First-principles data

formula, space group, case, method, result
TaCaBa2O6, C2/m, -, r2SCAN+SOC, density of states within about 0.4 eV of the Fermi energy 0.862 states/eV per atom
Ag2GeSTe2(100), Cmc21, t_film = 19.5 Å, PET-OMat-S (machine-learned potential), surface formation energy 0.07 J m-2
Sc3GeS2(11-20), P-3m1, t_film = 5.6 Å, HSE12+SOC, workfunction 3.73 eV
GaCoCr4S8, F-43m, "point defect P_{S} (next to 1 Co and 3 Cr), 1-in-32 replacement", DFT (r2SCAN), "cell length a 9.965 angstrom; ⟨d_NN⟩ (dopant site, 4-fold coordination) 2.350 angstrom; change in cell volume per atom 0.887 %"